pristine copper (111) substrate, Cl atom (bonded to W, and to Cu of the surface; one of 2 alike) of intact adsorbed WCl5, at a coverage of 1.14/nm² by PBEsol ΔSCF on r2SCAN+rVV10 geometries (remark: its lab check passed, but had no case like this; may be in another magnetic state) => Cl 2p3/2 core-level binding energy relative to E_F (calibrated against one experimental peak) 198.36 eV